Calculated properties

Within PET-MAD-S 1.6 (machine-learned potential), the (100) surface of Rb2CdF2Cl2 in I4/mmm (9.1 Å film) is found to have a surface energy γ of 0.3 J m⁻². The (110) surface of LaY4As5 in C2/m (7.8 Å film) was studied in r²SCAN, where its surface energy γ equals 1.5 J m⁻². Within r²SCAN, the intermetallic Zn3Al (11-20) surface in No. 166 (slab thickness = 5.6 Å) is found to have a surface energy γ of 0.8 J m⁻². the Mg1 S4 Se1 Zn4 (100) surface in No. 44 (slab thickness = 5.8 Å) was studied in BEEF-vdW (remark: doubtful: it includes the strain energy of another functional's geometry), where its surface energy γ equals 0.5 J m⁻². Within HSE, the (010) surface of InAl2Sb3 in Cc (13.3 Å film) is found to have a surface energy γ of 0.5 J m⁻². The (101) surface of Zr3Fe2Au in P4/mmm (11.8 Å film) was studied in GGA-PBEsol, where its surface energy γ equals 2.1 J m⁻². The (110) surface of rubidium silver carbide (RbAgC2) in No. 123 (slab thickness = 18.9 Å) was studied in PET-OMat-S (machine-learned potential), where its surface energy γ equals 0.1 J m⁻². Within GGA-PBEsol, the (10-10) surface of potassium silver nickel bromide (K2AgNiBr6) in No. 148 (slab thickness = 4.2 Å) is found to have a surface energy γ of 0.2 J m⁻². Within MEAM (force field), the intermetallic Mn2Fe2Co (11-20) surface in No. 160 (slab thickness = 4.8 Å) is found to have a surface energy γ of 1.9 J m⁻². Within TM, the intermetallic MgIr2Sn2 (11-20) surface in No. 164 (slab thickness = 8.9 Å) (remark: doubtful: it includes the strain energy of another functional's geometry) is found to have a surface energy γ of 1.4 J m⁻². The (10-10) surface of titanium zinc nitride (Ti3ZnN) in No. 194 (slab thickness = 4.9 Å) was studied in HSE (remark: doubtful: it includes the strain energy of another functional's geometry), where its surface energy γ equals 2.2 J m⁻². The (0001) surface of lanthanum palladium phosphide (La2Pd6P) in No. 166 (slab thickness = 22.6 Å) was studied in r²SCAN, where its surface energy γ equals 1.0 J m⁻². Within SevenNet-l3i5 (machine-learned potential), the (110) surface of cesium vanadium chloride (CsVCl6) in No. 216 (slab thickness = 14.2 Å) is found to have a surface energy γ of 0.0 J m⁻². the intermetallic TiFeCoSn (110) surface in No. 216 (slab thickness = 4.2 Å) was studied in r²SCAN (remark: doubtful), where its surface energy γ equals 1.6 J m⁻². The (100) surface of Zn2In3 in P4/mbm (14.4 Å film) was studied in vdW-DF3-opt2 (remark: doubtful: it includes the strain energy of another functional's geometry), where its surface energy γ equals 0.6 J m⁻². Within PBEsol+SOC, the Cl2 Cs2 F4 Rh1 (100) surface in No. 139 (slab thickness = 3.5 Å) (remark: doubtful: it includes the strain energy of another functional's geometry) is found to have a surface energy γ of 0.1 J m⁻².